Calculated properties

Formula, System, Theory, Remark, Result
pristine Cu(111), "reaction SiH3(NSi2H6) → SiH3* + NSi2H6* at a full inhibitor layer of aniline (bound by aniline → C6H6N* + ½ H2; 5.4 per nm²), in-plane cell area 1.48 nm², pressure of the gas 10 Pa", transition-state theory on optB88-vdW//r²SCAN+rVV10, "not checked against measurements; from a constrained structure, not a true saddle; the final products' energy is unknown; the top may be a constrained point on the way into the layer; with estimated vibrations", "log10 of the net rate per site in s⁻¹ at 150 °C, ignoring competing reactions -63.9; log10 of the net rate per site in s⁻¹ at 250 °C, ignoring competing reactions -51.7; log10 of the net rate per site in s⁻¹ at 350 °C, ignoring competing reactions -43.3"
bare W(110), "reaction MoO2Br2 → MoO2Br* + Br* at a full inhibitor layer of (dimethylamino)trimethylsilane (bound by SiMe3(NMe2) → SiC5H14N* + ½ H2; 2.0 per nm²), less one molecule per cell,, 1.48 nm² cell, gas at 10 Pa", transition-state theory on r²SCAN+rVV10, not checked against measurements; with estimated vibrations, "log10 of the net rate per site in s⁻¹ at 250 °C, ignoring competing reactions 4.1; log10 of the net rate per site in s⁻¹ at 400 °C, ignoring competing reactions 4.0; log10 of the net rate per site in s⁻¹ at 550 °C, ignoring competing reactions 3.9"
amorphous HfO2 with 6.7 OH per nm², "reaction O-H* + Hf(MeCp)2Me2 → O-Hf(MeCp)2Me* + CH4 (Hf(MeCp)2Me2 = dimethylbis(methylcyclopentadienyl)hafnium) at a full inhibitor layer of acetylacetone (enol) (bound by Hacac + OH* → C5H7O2* + H2O; 3.3 per nm²), less one molecule per cell,, 1.19 nm² cell, gas at 10 Pa", transition-state theory on r²SCAN+rVV10, "not checked against measurements; a surface atom is drawn up, over an unknown barrier; an unconfirmed saddle; one patch of a glass that a learned potential made; with estimated vibrations", "log10 of the net rate per site in s⁻¹ at 150 °C, ignoring competing reactions -17.3; log10 of the net rate per site in s⁻¹ at 250 °C, ignoring competing reactions -14.6; log10 of the net rate per site in s⁻¹ at 350 °C, ignoring competing reactions -12.8"
amorphous SiO₂ with 4.1 OH/nm², "reaction O-[C3H9Si]* + SiH2I2 → O-SiH2I* + [C3H9Si]I at a full inhibitor layer of (dimethylamino)trimethylsilane (bound by SiMe3(NMe2) + H* → SiC3H9* + C2H7N; 2.8 per nm²), less one molecule per cell,, in-plane cell area 1.45 nm², pressure of the gas 10 Pa", transition-state theory on optB88-vdW//r²SCAN+rVV10, not checked against measurements; one patch of a glass that a learned potential made; the slab has a lower form; with estimated vibrations, "log10 of the net rate per site in s⁻¹ at 250 °C, ignoring competing reactions -17.3; log10 of the net rate per site in s⁻¹ at 400 °C, ignoring competing reactions -13.7; log10 of the net rate per site in s⁻¹ at 550 °C, ignoring competing reactions -11.3"
bare TiN(100), "reaction [C6H6N]* + Ru(chd)(CO)3 → [C6H6N]Ru(chd)(CO)2* + CO (Ru(chd)(CO)3 = tricarbonyl(1,3-cyclohexadiene)ruthenium) at a full inhibitor layer of aniline (bound by aniline → C6H6N* + ½ H2; 4.5 per nm²), 1.78 nm² cell, gas at 10 Pa", transition-state theory on optB88-vdW//r²SCAN+rVV10, "not checked against measurements; from a constrained structure, not a true saddle; the final products' energy is unknown; with estimated vibrations", "log10 of the net rate per site in s⁻¹ at 150 °C, ignoring competing reactions -53.3; log10 of the net rate per site in s⁻¹ at 250 °C, ignoring competing reactions -43.6; log10 of the net rate per site in s⁻¹ at 350 °C, ignoring competing reactions -37.1"